First-principles data

intermetallic SrMg4Au2 in P42/mnm / DFT-r2SCAN / width of the hyperbolic frequency range: 0.00 eV / average interband ε₂ between 800 and 2500 nm: 51
intermetallic Ta8Mn in I4/mmm / DFT-r2SCAN / width of the hyperbolic frequency range: 0.00 eV / average interband ε₂ between 800 and 2500 nm: 38
Y6Bi3Sb2Te in C2/m / r2SCAN+rVV10 / width of the hyperbolic frequency range: 0.00 eV / average interband ε₂ between 800 and 2500 nm: 4.2
Mg2Ni3Sn in P63/mmc / DFT-r2SCAN / width of the hyperbolic frequency range: 0.00 eV / average interband ε₂ between 800 and 2500 nm: 52
intermetallic SrAgSn4 in P21/m / DFT-r2SCAN / width of the hyperbolic frequency range: 0.00 eV / average interband ε₂ between 800 and 2500 nm: 67
Ni2PdTe2 (nickel palladium telluride) in C2/c / DFT-r2SCAN / width of the hyperbolic frequency range: 0.00 eV / average interband ε₂ between 800 and 2500 nm: 34
intermetallic Mg4Ag3Ga2 in C2/m / DFT-r2SCAN / width of the hyperbolic frequency range: 0.00 eV / average interband ε₂ between 800 and 2500 nm: 63
CaSc2Pd4Zn in R-3m / DFT-r2SCAN / width of the hyperbolic frequency range: 0.00 eV / average interband ε₂ between 800 and 2500 nm: 33
Ca3LaAl8 in R3m / DFT-r2SCAN / width of the hyperbolic frequency range: 0.00 eV / average interband ε₂ between 800 and 2500 nm: 42
intermetallic VW2Mo3 in Cmmm / DFT-r2SCAN / width of the hyperbolic frequency range: 0.00 eV / average interband ε₂ between 800 and 2500 nm: 32
intermetallic Sc3Pd4In2 in P-3m1 / DFT-r2SCAN / width of the hyperbolic frequency range: 0.00 eV / average interband ε₂ between 800 and 2500 nm: 45
intermetallic Ba2AuIn in P21/m / DFT-r2SCAN / width of the hyperbolic frequency range: 0.00 eV / average interband ε₂ between 800 and 2500 nm: 29
intermetallic CaAuIn5 in P4/mmm / DFT-r2SCAN / width of the hyperbolic frequency range: 0.00 eV / average interband ε₂ between 800 and 2500 nm: 47
Sr2NiPd3Ga4 in P-4m2 / DFT-r2SCAN / width of the hyperbolic frequency range: 0.00 eV / average interband ε₂ between 800 and 2500 nm: 41
intermetallic Fe2Ni3 in C2/m / DFT-r2SCAN / width of the hyperbolic frequency range: 0.00 eV / average interband ε₂ between 800 and 2500 nm: 28
Mn6Ga2N (manganese gallium nitride) in P4/mmm / DFT-r2SCAN / width of the hyperbolic frequency range: 0.00 eV / average interband ε₂ between 800 and 2500 nm: 29
intermetallic Hf2Au2Al in Cmmm / DFT-r2SCAN / width of the hyperbolic frequency range: 0.00 eV / average interband ε₂ between 800 and 2500 nm: 38
intermetallic CaCu6Ga6 in Immm / DFT-r2SCAN / width of the hyperbolic frequency range: 0.00 eV / average interband ε₂ between 800 and 2500 nm: 50
Ba2Au2Zn15 in R-3m / DFT-r2SCAN / width of the hyperbolic frequency range: 0.00 eV / average interband ε₂ between 800 and 2500 nm: 60
Sr2Ge3 (strontium germanide) in Cmcm / DFT-r2SCAN / width of the hyperbolic frequency range: 0.11 eV / average interband ε₂ between 800 and 2500 nm: 19
Ba2Au6InSi (barium gold indium silicide) in R-3m / DFT-r2SCAN / width of the hyperbolic frequency range: 0.00 eV / average interband ε₂ between 800 and 2500 nm: 37
intermetallic NbVNiIr in Pmmm / DFT-r2SCAN / width of the hyperbolic frequency range: 0.00 eV / average interband ε₂ between 800 and 2500 nm: 49
SrMg9Pd2 in I41/amd / DFT-r2SCAN / width of the hyperbolic frequency range: 0.00 eV / average interband ε₂ between 800 and 2500 nm: 46
Ni1 Se1 Te1 in P3m1 / r2SCAN+rVV10 / width of the hyperbolic frequency range: 0.00 eV / average interband ε₂ between 800 and 2500 nm: 41
Ca3Zr2NbN6 (calcium zirconium niobium nitride) in C2/m / DFT-r2SCAN / width of the hyperbolic frequency range: 0.00 eV / average interband ε₂ between 800 and 2500 nm: 0.62
intermetallic Sr3Au2In in P4/mmm / DFT-r2SCAN / width of the hyperbolic frequency range: 0.00 eV / average interband ε₂ between 800 and 2500 nm: 24
La5Pd5Cu2 in C2/m / DFT-r2SCAN / width of the hyperbolic frequency range: 0.00 eV / average interband ε₂ between 800 and 2500 nm: 36
Sr5CaMg6 in Immm / DFT-r2SCAN / width of the hyperbolic frequency range: 0.00 eV / average interband ε₂ between 800 and 2500 nm: 15
La3Cu4Ga4 in Immm / DFT-r2SCAN / width of the hyperbolic frequency range: 0.00 eV / average interband ε₂ between 800 and 2500 nm: 37
SrMg2In2 in P4/nmm / DFT-r2SCAN / width of the hyperbolic frequency range: 0.00 eV / average interband ε₂ between 800 and 2500 nm: 24
intermetallic Sr2IrZn7 in P-4m2 / DFT-r2SCAN / width of the hyperbolic frequency range: 0.00 eV / average interband ε₂ between 800 and 2500 nm: 44
SrCaLa2Se4 (strontium calcium lanthanum selenide) in P2/m / r2SCAN+rVV10 / width of the hyperbolic frequency range: 0.00 eV / average interband ε₂ between 800 and 2500 nm: 3.1